Calculated properties

HSE06//r2SCAN+rVV10 gives the reaction 1/2 Cl2(g) → Cl(surface) on clean (2×2) adatom-reconstructed Si(111) surface, with rest atoms, after uptake of 7.8 Cl atoms/nm² (cell area 1.53 nm²) (remark: r2SCAN+rVV10 missed its lab check on metals; a rebuilt layer, which a real surface needn't reach) a ΔEr averaged over coverage from 0 to this value of -2.54 eV and a mean differential reaction energy over the coverage step from 5.2 per nm² to this coverage of -2.44 eV.
r2SCAN+rVV10 predicts that the reaction 1/2 Cl2(g) → Cl(surface) on clean Ru(101̄0) surface after uptake of 4.4 Cl atoms/nm² (cell area 0.92 nm²) (remark: this method missed its lab check; its electronic state is in doubt; r2SCAN+rVV10's magnetism here may be an artefact) has a ΔEr averaged over coverage from 0 to this value of -2.85 eV and a mean differential reaction energy over the coverage step from 2.2 per nm² to this coverage of -2.88 eV.
rev-vdW-DF2//r2SCAN+rVV10 predicts that the reaction 1/2 I2(g) → I(surface) on initially unpassivated, dimerized germanium (100) in the buckled p(2×2) structure, after adsorbing 12.5 iodine atoms per nm² (cell area 1.28 nm²) (remark: r2SCAN+rVV10 missed its lab check on metals; a lower structure may exist; a rebuilt layer, which a real surface needn't reach) has a ΔEr averaged over coverage from 0 to this value of -0.97 eV and a mean differential reaction energy over the coverage step from 9.4 per nm² to this coverage of -0.74 eV.
r2SCAN+rVV10 gives the reaction HF(g) → F(surface) + 1/2 H2(g) on clean HfN(100) surface after uptake of 9.8 F atoms/nm² (cell area 0.81 nm²) (remark: not checked against measurements; a rebuilt layer, which a real surface needn't reach; r2SCAN+rVV10's magnetism here may be an artefact) a ΔEr averaged over coverage from 0 to this value of -2.47 eV.
RPBE//r2SCAN+rVV10 gives the reaction 1/2 N2(g) → N(surface) on clean Ag(111) surface after uptake of 6.9 N atoms/nm² (cell area 0.86 nm²) (remark: r2SCAN+rVV10 missed its lab check; a rebuilt layer, which a real surface needn't reach) a ΔEr averaged over coverage from 0 to this value of 2.97 eV and a mean differential reaction energy over the coverage step from 4.6 per nm² to this coverage of 2.61 eV.
RPBE//r2SCAN+rVV10 predicts that the reaction 1/2 S2(g) → S(surface) on clean ZrN(100) surface after uptake of 19.1 S atoms/nm² (cell area 0.84 nm²) (remark: not checked against measurements; a rebuilt layer, which a real surface needn't reach; the slab may be too thin) has a ΔEr averaged over coverage from 0 to this value of -0.93 eV and a mean differential reaction energy over the coverage step from 14.3 per nm² to this coverage of -0.06 eV.
r2SCAN+rVV10 gives the reaction H2O(g) → O(surface) + H2(g) on initially bare Rh(111), after adsorbing 1.3 O per nm² (0.75 nm² cell) (remark: this method missed its lab check; its electronic state is in doubt; r2SCAN+rVV10's magnetism here may be an artefact) a ΔEr averaged over coverage from 0 to this value of 0.21 eV.
rev-vdW-DF2//r2SCAN+rVV10 gives the reaction H(g) → H(surface) on rearranged bare β-Si₃N₄(0001) after hydrogen adsorption to a coverage of 12.0 nm⁻² (cell area 1.50 nm²) (remark: not checked against measurements; a rebuilt layer, which a real surface needn't reach; its edge-sharing tetrahedra may be unusually reactive) a ΔEr averaged over coverage from 0 to this value of -3.60 eV.
RPBE//r2SCAN+rVV10 predicts that the reaction HCl(g) → HCl(surface, split or whole) on initially pristine α-MoO₃(010) with HCl adsorbed at 3.1 nm⁻² (cell area 1.29 nm²) (remark: not checked against measurements; a rebuilt layer, which a real surface needn't reach; the slab may be too thin) has a ΔEr averaged over coverage from 0 to this value of 0.02 eV and a mean differential reaction energy over the coverage step from 1.5 per nm² to this coverage of -0.09 eV.
HSE06//r2SCAN+rVV10 predicts that the reaction OH(surface) + 1/2 Br2(g) → Br(surface) + 1/2 O2(g) + 1/2 H2(g) on hydroxylated rutile SnO₂(110) with 4.7 terminal and 4.7 bridging OH per nm², 2.3 OH per nm² of which were then replaced by Br (cell area 1.29 nm²) (remark: not checked against measurements; sensitive to the slab's thickness) has a ΔEr averaged over coverage from 0 to this value of 1.64 eV.
HSE06//r2SCAN+rVV10 predicts that the reaction HCl(g) → Cl(surface) + 1/2 H2(g) on clean In₀.₅Ga₀.₅As(110) surface after uptake of 1.4 Cl atoms/nm² (cell area 1.46 nm²) (remark: r2SCAN+rVV10 missed its lab check on metals; a rebuilt layer, which a real surface needn't reach; the alloy is an ordered stand-in) has a ΔEr averaged over coverage from 0 to this value of -0.56 eV.
RPA@PBEsol//r2SCAN+rVV10 predicts that the reaction HF(g) → HF(surface, split or whole) on surface formed by adsorbing HF on bare rutile GeO₂(110) at an areal density of 5.6 nm⁻² (cell area 1.07 nm²) (remark: not checked against measurements; sensitive to the slab's thickness) has a ΔEr averaged over coverage from 0 to this value of -1.42 eV.
rev-vdW-DF2//r2SCAN+rVV10 predicts that the reaction OH(surface) + HBr(g) → Br(surface) + H2O(g) on rearranged form of hydroxylated hexagonal La2O3(0001), with OH, after replacing 7.5 OH per nm² by Br (1.20 nm² cell) (remark: not checked against measurements; a rebuilt layer, which a real surface needn't reach) has a mean differential reaction energy over the coverage step from 5.0 per nm² to this coverage of -0.50 eV.
rev-vdW-DF2//r2SCAN+rVV10 predicts that the reaction HCl(g) → HCl(surface, split or whole) on OH-terminated a-Ta₂O₅ with 4.7 HCl/nm² adsorbed (rearranged structure) (cell area 1.27 nm²) (remark: not checked against measurements; a rebuilt layer, which a real surface needn't reach; one patch of a glass that a learned potential made; the starting surface has a lower form) has a ΔEr averaged over coverage from 0 to this value of -0.92 eV and a mean differential reaction energy over the coverage step from 3.1 per nm² to this coverage of -0.55 eV.
r2SCAN+rVV10 predicts that the reaction H(g) → H(surface) on initially bare Nb(110), after adsorbing 4.3 H per nm² (0.92 nm² cell) (remark: this method missed its lab check) has a ΔEr averaged over coverage from 0 to this value of -3.43 eV.
r2SCAN+rVV10 predicts that the reaction HBr(g) → HBr(surface, split or whole) on initially bare monoclinic WO₃ (001) surface at a HBr coverage of 2.8 nm⁻² (cell area 1.08 nm²) (remark: not checked against measurements) has a ΔEr averaged over coverage from 0 to this value of -0.99 eV and a mean differential reaction energy over the coverage step from 1.8 per nm² to this coverage of -1.01 eV.